Simulation summary

| Crystal | Symmetry | System | Theory | Longest Rb bond length in the first coordination shell [Å] | Perpendicular strain ε_⊥ along the (001) normal [%] |
|---|---|---|---|---|---|
| RbSc2Cl7 | Cmmm | +3% biaxial strain in the (001) plane | DFT-r2SCAN | 3.527 | -0.827 |